DFT results

At the DFT (r2SCAN) level, the Σ87 (11 -7 2)[11-2] symmetric tilt grain boundary in bcc Mo (remark: not checked against measurements) shows a separation energy of 4.42 J m⁻². According to RPBE, the (33-62) twin boundary in WC-type WC (remark: not checked against measurements) has a separation energy of 3.86 J m⁻². At the DFT-PBEsol level, the Σ41 (910)[001] symmetric tilt grain boundary in fcc Rh (remark: not checked against measurements) shows a separation energy of 4.28 J m⁻². At the RPBE level, the fcc Cu(111)/hcp Ru(0001) junction with 6.8 × 10¹⁴ Cl atoms/cm² at the interface (listed from the bottom up, matched at 13:12 surface cells, strained by up to 1.4%, each crystal's close-packed rows turned from the last one's by 16°) (remark: the same calculation in r2SCAN missed its lab check; an idealized interface; a small or negative work is unsure) shows a work of separation at the weakest cut of 0.14 J m⁻². According to RPBE, Ti (hcp) bicrystal with a (11-25) symmetric tilt boundary, rotation axis [1-100] (remark: not checked against measurements; a lower structure may exist; the work of separation may be too high; may not be converged; may depend on the cell's size; the boundary is a wide layer) has a separation energy of 3.32 J m⁻². According to hybrid DFT (HSE06), the Σ5 (310)[001] symmetric tilt grain boundary in diamond-cubic Si (remark: not checked against measurements) has a separation energy of 2.88 J m⁻². According to DFT-PBEsol, the Σ3 (552)/(112)[1-10] asymmetric tilt grain boundary in bcc Nb (remark: not checked against measurements) has a separation energy of 3.91 J m⁻². At the DFT-PBEsol level, the Σ5 (001) twist grain boundary in rock-salt MgO (remark: not checked against measurements; the cut leaves faces that lie above the crystal's plain ones) shows a separation energy of 1.08 J m⁻².